Compound & Symmetry & Theory & Average volume per atom [Å3/atom] \\
\hline
Hf4Al2Si3Ge & Cm & PBEsol & 16.7 \\